InCa₃NSb₂ (Immm), Te atom occupying a Sb lattice site, 1-in-10 replacement | HSE06 | substitution energy E_sub -1.33 eV
MAX-phase GaMo₂C, Hf atom occupying a Mo lattice site, 1-in-16 replacement | PBEsol | electronic density of states near the Fermi level (within about 0.4 eV) 0.579 states/eV per atom
monteponite (CdO), Sr atom occupying a Cd lattice site, 1-in-16 replacement | PBEsol (remark: doubtful: the average over energy may be far from the value at the Fermi level itself, and can even change the other way) | electronic density of states near the Fermi level (within about 0.4 eV) 0.287 states/eV per atom
AlTa(001) slab (I4₁/amd), d_slab = 10.7 Å | HSE03 | E_vac − E_F 4.09 eV
Sn₃IrCa₃ (P1̄), neutral N at an interstitial site, 28-atom supercell | HSE06 | electronic density of states near the Fermi level (within about 0.4 eV) 0.339 states/eV per atom
rock-salt PbSe (Fm-3m), Y substituting for Pb, 1 in 16 | r²SCAN (remark: doubtful) | substitution energy E_sub -2.90 eV
Hf₅N₄(100) slab (I4/m), d_slab = 3.5 Å | BLYP | E_vac − E_F 2.08 eV
Nb₂S₉ (P1̄), Te atom occupying a S lattice site (site 5 of 9), 5.56% Te doping | RS-DDH | theoretical maximum gap around the Fermi energy 1.844 eV | theoretical energy separation between the highest filled and lowest empty states 1.844 eV
Ni₂CoMoSi₅(100) slab (I4̄m2), d_slab = 3.8 Å | PBEsol | electronic density of states near the Fermi level (within about 0.2 eV) 0.883 states/eV per atom
Sr₂CN₂F₂(112̄0) slab (P3̄m1), d_slab = 4.0 Å | GAM | CBM depth below vacuum 1.49 eV
Zn₂Au₂Mg₃ (Cmmm) | LDA | electronic density of states near the Fermi level (within about 0.2 eV) 0.280 states/eV per atom
CaRhBi2 (P4/nmm), Pb substituting for Bi (8-fold site), 1 in 16 | AM05 | electronic density of states near the Fermi level (within about 0.4 eV) 0.600 states/eV per atom